hexagonal RaBa₂Cl₆ (#174) by r²SCAN0 → E_f -3.0 eV atom⁻¹
Ca2BrCl3 (C2) by r²SCAN+rVV10 → density 2.71 g/cm3, cohesive energy per atom 4.29 eV atom⁻¹
ZrSnCl6 (P31c) by G0W0@r²SCAN → offset of the lowest direct bandgap above the fundamental bandgap in one-shot GW before excitonic corrections 0.03 eV
Li2ReO4 (Cmce) by DFT-r2SCAN → total magnetic moment per atom 0.0 μB/atom
tetragonal Ca₃Tc₄Ru₂Si₆ (#139) by DFT-r2SCAN → calculated band gap E_g 0.0 eV
cubic TiVF₆ (#225) by DFT-PBE → maximum local magnetic moment 1.86 μ_B, volume magnetization μ_0M 0.00 T, E(lowest non-FM order) − E(FM) -13 meV per magnetic atom
KLa2NbO6 (P21/c) by DFT-r2SCAN → density 5.42 g/cm3, E_compound − E_competing phases 83 meV per atom, cohesive energy per atom 6.43 eV atom⁻¹
cubic indium monoiodide (InI) (#221) by HSEsol → total magnetic moment per atom 0.0 μB/atom
orthorhombic TiTa₅Be₂B (#42) by DFT-r2SCAN → E_f -0.3 eV atom⁻¹
Li3Ni2Cr3S8 (P-3m1) by r²SCAN+rVV10 → E_f -1.1 eV atom⁻¹
BaMg4SiP2 (P4/mmm) by DFT-HSE06 → calculated direct band gap 0.94 eV
rhombohedral Nd₂(O₂)₃ (#167) by DFT-HSE06 (remark: 4f levels left out) → calculated direct band gap 5.75 eV